Computed values

| Formula | Space group | Method | ΔE_f [eV per atom] |
|---|---|---|---|
| NdCrB2S | No. 156 | GGA-PBE | -0.53 |